Computed values

| compound | case | functional | remark | calculated gap between occupied and unoccupied bands of the doped supercell at the sampled k-points [eV] |
|---|---|---|---|---|
| 2H-WSe2 (P63/mmc) with Fe on 4.17% of the W sites (6.7×10²⁰ cm⁻³) | bulk layered crystal, periodic array of neutral dopants, at the undoped r2SCAN+rVV10 lattice, site symmetry -6m2, no spin-orbit coupling | TASK on r2SCAN+rVV10 geometries | not checked against measurements; another form is close in energy, and other methods may prefer it | 0.558 |
| InAlP₂ (space group P-4m2) with 12.5% of the In atoms replaced by C (1.4×10²¹ cm⁻³) | chemically ordered alloy, neutral supercell dopants, host r2SCAN lattice constants, m site symmetry, SOC neglected | LAK on r2SCAN geometries | not checked against measurements; another form is close in energy, and other methods may prefer it; other states lie between the host-like edges | 0.753 |
| bulk BAs (F-43m) in which O substitutes for 3.12% of the As (N_O = 1.1×10²¹ cm⁻³) | ordered uncharged dopants of point symmetry mm2, r2SCAN-optimized lattice of the undoped material, spin-orbit effects ignored | LAK on r2SCAN geometries | not checked against measurements; another form is close in energy, and other methods may prefer it | 0.236 |